{"compound": "otherwise H-terminated Si(001)-(2×1)", "system": "reaction PH3(g) → PH2* + H* (dissociative adsorption) at the two atoms of one dimer (bare Ge and bare Ge), 2.36 nm² supercell", "method": "transition-state theory on ωB97M-V//r2SCAN+rVV10 with a CCSD(T) cluster correction", "remark": "r2SCAN+rVV10 missed its lab check on barriers", "log10 of the gas-surface reaction rate in s⁻¹ per free site at a reactant gas pressure of 1 Torr and 400 °C": 2.3, "log10 of the gas-surface reaction rate in s⁻¹ per free site at a reactant gas pressure of 1 Torr and 600 °C": 2.4, "log10 of the gas-surface reaction rate in s⁻¹ per free site at a reactant gas pressure of 1 Torr and 800 °C": 2.4, "log10 of the gas-surface reaction rate in s⁻¹ per free site at a reactant gas pressure of 1 Torr and 1000 °C": 2.5, "log k (base 10, s⁻¹) referenced to the adsorbed state, T = 400 °C": 6.0, "log k (base 10, s⁻¹) referenced to the adsorbed state, T = 600 °C": 7.5}
{"compound": "gaseous SnCl4(OH2)⁺", "system": "doublet, cation of: aquatetrachlorotin", "method": "ωB97X-D3(BJ)", "shortest center-to-ligand Sn-Cl distance [Å]": 2.245, "center-to-ligand d_max(Sn–Cl) [Å]": 2.462, "R_Sn–O [Å]": 2.227, "smallest Cl–Sn–Cl bond angle [°]": 67, "maximum Cl–Sn–Cl valence angle [°]": 124, "smallest angle between Sn–Cl and Sn–O bonds at the same Sn atom [°]": 88}
{"compound": "gas-phase reaction Si2Cl6 → 2 SiCl3", "method": "CCSD(T)//PBE0-D3(BJ)", "remark": "not checked against measurements", "ΔH_298K of reaction [kJ mol⁻¹]": 323.8}
{"compound": "zircon (ZrSiO4)", "system": "F_{O}, charge +1, atom: O with 1 Si at 1.59 Å and 2 Zr at 2.19 to 2.27 Å, 2.4 Å from the defect", "method": "r2SCAN ΔSCF", "remark": "such values missed their lab check", "O 1s binding energy shift with respect to the pristine bulk [eV]": 0.82, "O 1s initial-state CLS vs. defect-free bulk [eV]": 0.68, "final-state contribution to the O 1s core-level shift relative to the perfect crystal [eV]": 0.14}
{"compound": "bare W(110) surface relative to amorphous SiO2 with 4.1 OH nm⁻²", "system": "initial uptake of bis(cyclopentadienyl)dimethylhafnium after the inhibitor 3-hexyne (100 Pa; a full layer wherever it stays), 10 Pa precursor partial pressure", "method": "transition-state theory on rev-vdW-DF2//r2SCAN+rVV10 (no better than guessing on published processes)", "remark": "this method missed its lab check on sticking probabilities; first steps on ideal surfaces, not a film's selectivity; one patch of a glass that a learned potential made; the slab has a lower form; this approach missed its lab check on selectivity; uptake on W(110) may be too low", "log10 of the uptake rate ratio of W(110) to SiO2 at 150 °C": -36.7, "log10 of the uptake rate ratio of W(110) to SiO2 at 250 °C": -31.2, "log10 of the uptake rate ratio of W(110) to SiO2 at 350 °C": -28.0}
{"compound": "amorphous Ga2O3", "system": "Ga atom (bonded to 4 O at 1.82 to 2.00 Å), pristine structure from quench run 4", "method": "HSE06 on r2SCAN geometries", "remark": "such values missed their lab check; a learned potential made the glass", "⁷¹Ga quadrupole coupling constant (C_Q) [MHz]": 26.8}
{"compound": "cubic Ir (iridium)", "space_group": "Fm-3m", "system": "hop of a single Ag impurity into an adjacent Ir vacancy, migration path of 2.72 Å, initial-to-final site vector (0, 0.5, 0.5) in crystal coordinates", "method": "PBEsol + a wind-force scattering model", "remark": "the same calculation in r2SCAN missed its lab check; the calculated sign isn't robust; its sign is often wrong in transition metals", "electromigration wind-force coefficient K, Z*_wind × ρ, with j parallel to the jump vector (negative = force in the direction of electron flow) [μΩ·cm]": -1}
{"compound": "intermediate in the aqueous cleavage of the Si-Si bond of Si(SiH3)F2-SiH3 (a cluster model of silicon) by water (helped by H3PO4)", "system": "3 further explicit waters, etchant at 1 mol/L, associative path; at this point: adduct", "method": "B3LYP-D4/C-PCM", "silicon–silicon separation along the bond to the leaving group [Å]": 2.352, "Si–O bond distance (new bond) [Å]": 1.707, "angle of the new bond relative to the bond to the leaving group [°]": 118}
{"compound": "amorphous In-Ga-Zn-O (In:Ga:Zn = 2:1:1)", "system": "14 non-hydroxyl O atoms (those within 4 Å of the defect) at interstitial H (charge +1; as a hydroxyl; nearest metals Zn at 2.3 Å, Zn at 2.3 Å, In at 2.6 Å, Ga at 2.8 Å and In at 3.0 Å)", "method": "DFT (r2SCAN)", "remark": "not checked against measurements; a learned potential made the glass; without the cell's charged background, about 0.2 eV higher per unit of positive charge", "mean initial-state O 1s core-level shift (CLS) in binding energy vs. the same atoms without the defect [eV]": 0.08}
{"compound": "the reaction CH2NC* → CH2* + CN* on Ru/Si-terminated CsCl-type RuSi(110)", "method": "r2SCAN+rVV10//rev-vdW-DF2", "remark": "not checked against measurements", "reaction energy for separately adsorbed reactants and products [eV]": 0.24}
{"compound": "amorphous InGaZnO4 surface with OH at an areal density of 6.9 nm⁻²", "system": "C atom (bonded to H, 2 C and Mg; C-C 1.39 to 1.47 Å, C-Mg 2.56 Å) of intact adsorbed MgCp2, adsorbed at a surface density of 0.86 × 10¹⁴ per cm²", "method": "r2SCAN+rVV10", "remark": "one small patch, and a learned potential made the glass; the surface is metastable, as it has a lower form; partly dissociated, with a bond stretched by over 18%; a bond of the surface opens", "C–H bond length [Å]": 1.09, "vertical position with respect to the top non-H surface atom prior to adsorption [Å]": 0.0}
{"compound": "free pair of neutral neon and titanium atoms", "system": "ΔE = E_pair − ΣE_atom, lowest electronic state identified", "method": "scalar-relativistic r2SCAN", "remark": "not checked against measurements; r2SCAN's free Ti atom has a configuration that isn't the lowest in CCSD(T)", "potential energy of interaction with the atoms 0.7 Å apart [eV]": 165.3, "potential energy of interaction with the atoms 0.8 Å apart [eV]": 104.3, "potential energy of interaction with the atoms 0.9 Å apart [eV]": 69.09, "potential energy of interaction with the atoms 1 Å apart [eV]": 46.42, "potential energy of interaction with the atoms 1.1 Å apart [eV]": 30.78, "potential energy of interaction with the atoms 1.2 Å apart [eV]": 20.08}
{"compound": "the third transition state in the aqueous cleavage of the Si-Si bond of SiH(OSiH3)2-SiH3 (a cluster model of silicon's native oxide) by HF2⁻", "system": "3 further explicit waters, etchant at 1 mol/L, associative path; at this point: 2 H transfers", "method": "ωB97M-V/SMD//B3LYP-D4", "IAO charge on the central Si atom [e]": 1.74, "net atomic charge of the leaving Si from IAO population analysis [e]": -0.17}
{"compound": "Si(110), with one H on each top Si atom versus amorphous SiO2 with 4.1 OH per nm²", "system": "initial uptake of SiCl4 with no inhibitor, precursor at 10 Pa", "method": "transition-state theory on optB88-vdW//r2SCAN+rVV10 (no better than guessing on published processes)", "remark": "r2SCAN+rVV10 missed its lab check on sticking probabilities; first steps on ideal surfaces, not a film's selectivity; one patch of a glass that a learned potential made; the limits are for a further step that takes 1 s or no time; the reference surface relaxed to a lower form; the slab has a lower form; this approach missed its lab check on selectivity", "lower limit of log10 of the uptake rate on H-terminated Si(110) over that on SiO2 (400 °C)": -12.8, "lower limit of log10 of the uptake rate on H-terminated Si(110) over that on SiO2 (500 °C)": -11.0, "lower limit of log10 of the uptake rate on H-terminated Si(110) over that on SiO2 (600 °C)": -9.6, "upper limit of log10 of the uptake rate on H-terminated Si(110) over that on SiO2 (400 °C)": -6.8, "upper limit of log10 of the uptake rate on H-terminated Si(110) over that on SiO2 (500 °C)": -5.8, "upper limit of log10 of the uptake rate on H-terminated Si(110) over that on SiO2 (600 °C)": -5.0}
{"compound": "a-Al2O3 slab with 7.2 surface OH per nm²", "system": "reaction O-H* + Mo(MeCp)(CO)2(NO) → O-Mo(CO)2(NO)* + MeCpH (Mo(MeCp)(CO)2(NO) = dicarbonyl(methylcyclopentadienyl)(nitrosyl)molybdenum) at a full inhibitor layer of bis(dimethylamino)dimethylsilane (bound by SiMe2(NMe2)2 + H* → SiC4H12N* + C2H7N; 1.8 per nm²), surface cell area 1.11 nm²", "method": "r2SCAN+rVV10", "remark": "not checked against measurements; one patch of a glass that a learned potential made; the slab has a lower form", "reaction energy with the products still adsorbed, referenced to the separated reactants [eV]": 1.46, "ΔEr for non-interacting reactants going to non-interacting products [eV]": 1.06}
{"compound": "orthorhombic YNiGe2", "space_group": "Cmcm", "system": "r²SCAN geometry, a < c < b setting", "method": "HSE06 + Boltzmann transport with a constant relaxation time", "remark": "the same calculation in r2SCAN missed its lab check on Hall coefficients for a constant mean free path; a component's sign depends on the scattering that is assumed", "ordinary RH (B ∥ a, B → 0, 295 K) [×10⁻¹⁰ m³/C]": 4.71, "ordinary RH at 295 K (H ∥ b, low-field limit, negative if electron-like) [×10⁻¹⁰ m³/C]": -0.006, "low-field ordinary Hall coefficient RH at 295 K for B ∥ c [×10⁻¹⁰ m³/C]": 0.851, "directionally averaged low-field Hall coefficient R0 at T = 295 K [×10⁻¹⁰ m³/C]": 1.85}
{"compound": "amorphous ternary oxide containing indium and gallium in a mole ratio of 2 to 1", "system": "In atom (bonded to 6 O at 2.10 to 2.43 Å) (the lower in coupling of 2 such), pristine structure from quench run 1", "method": "HSE06 on r2SCAN geometries", "remark": "such values missed their lab check, which had only other elements; a learned potential made the glass", "nuclear quadrupole interaction constant C_Q(¹¹⁵In) [MHz]": -278}
{"compound": "amorphous In-Ga-Zn-O (In:Ga:Zn = 4:2:3)", "system": "In atom (bonded to 5 O and 1 H; to 5 O without the defect; 2.14 Å from the defect) at interstitial H (charge -1; as H on metal; nearest metals In at 1.8 Å, In at 2.1 Å, Zn at 2.5 Å, Ga at 2.5 Å and Zn at 3.2 Å)", "method": "DFT (r2SCAN)", "remark": "not checked against measurements; a learned potential made the glass; usually not the lowest form at this charge; without the cell's charged background, about 0.2 eV higher per unit of positive charge; with the core hole its sign may differ", "In 1s BE shift (initial state only) vs. mean In BE of the defect-free film [eV]": -0.06, "In 1s binding energy shift in the initial-state approximation, relative to the same atom without the defect [eV]": 0.01}
{"compound": "amorphous AlN", "system": "reaction Al-N + NH3 → Al-NH2 + H-N of one molecule with one Al-N bond, at one 2.06 Å bond picked for a low transition state, with the attacked Al bonded to 5 N, and the leaving N to 4 Al at angles of 99°, 116° and 137° to the bond", "method": "PBE0-D3(BJ) on r2SCAN+rVV10 geometries", "remark": "the same calculation in r2SCAN+rVV10 missed its lab check on reaction energies; a learned potential made the glass; other bonds change too; the search is unsure in glasses with a metal", "energy of reaction from the separated gas molecule and glass, negative when energetically favored [eV]": -0.01}
{"compound": "ZrO2:Y (Pca2₁, 6.25% cation-site substitution, 1.56% of O sites vacant for charge balance)", "system": "epitaxially strained to the (111) plane of the polar phase at +1% biaxial strain, in its own lowest-energy orientation, single Zr30Y2O63 SQS", "method": "DFT (r2SCAN)", "remark": "not checked against measurements", "smallest of the three pseudocubic lattice parameters [Å]": 5.109, "bpc (apc ≤ bpc ≤ cpc) [Å]": 5.145, "longest edge of the pseudocubic cell [Å]": 5.314}
{"compound": "α-cristobalite SiO2(101) with 4.9 single silanols per nm²", "system": "Al atom (bonded to Cl, and to O of the surface) of intact adsorbed AlCl, coverage 0.61 per nm²", "method": "r2SCAN ΔSCF on r2SCAN+rVV10 geometries", "remark": "not checked against measurements; at best metastable, as a reacted form is lower", "core-level Al 2p3/2 binding-energy shift (relative to Al bonded to Cl in gaseous aluminium monochloride) [eV]": -1.94, "initial-state part of the Al 2p3/2 shift (relative to Al bonded to Cl in gaseous aluminium monochloride) [eV]": -0.65, "final-state (screening) part of the Al 2p3/2 shift (relative to Al bonded to Cl in gaseous aluminium monochloride) [eV]": -1.29}
{"compound": "wurtzite ZnO", "space_group": "P63mc", "system": "Ag on Zn's site, charge +1, spin 1, about Cs symmetry, nucleus: Zn with 4 O at 1.95 to 2.01 Å, 3.41 Å from the atom with the most spin, mean of 2 alike", "method": "DD-PBE0 on HSE06 geometries", "remark": "the isotropic part lacks core polarization", "⁶⁷Zn Fermi contact parameter a [MHz]": -5.80, "b(⁶⁷Zn) (hyperfine convention A∥ = a + 2b) [MHz]": -0.65}
{"compound": "gaseous AlH2(SH)", "system": "name: dihydrido(sulfanyl)aluminium", "method": "CCSD(T)//ωB97X-D3(BJ)", "remark": "not checked against measurements", "IP_vert [eV]": 10.31, "adiabatic ionization energy [eV]": 9.76, "adiabatic electron affinity [eV]": 0.44, "negative-ion vertical detachment energy [eV]": 1.26}
{"compound": "tetragonal Zr2Ir", "space_group": "I4/mcm", "system": "r2SCAN-relaxed structure", "method": "r2SCAN with spin–orbit coupling + Boltzmann transport with a constant mean free path", "remark": "not checked against measurements; the lattice has imaginary phonons at 295 K in one or more functionals", "orbital MR (B ⊥ I, Bλ = 100 T nm, three-axis average) [%]": 1.7, "orbital MR (B ⊥ I, Bλ = 1000 T nm, three-axis average) [%]": 46, "longitudinal Lorentz-force magnetoresistance Δρ/ρ0 (three-axis mean, B × mean free path = 100 T nm) [%]": 0.78, "longitudinal Lorentz-force magnetoresistance Δρ/ρ0 (three-axis mean, B × mean free path = 1000 T nm) [%]": 16}